With strained cells' stresses (r²SCAN+rVV10), we obtain for Sr2GeI2 (P2_1/m) (temperature: 600, bands: hse06, carriers: electrons, doping: 19) a longitudinal modulus used as AMSET input of 48 GPa. With strained cells' stresses (r²SCAN+rVV10), we obtain for BiSiTe3 (R-3) (temperature: 900, bands: hse06, carriers: holes, doping: 19) a longitudinal modulus used as AMSET input of 41 GPa.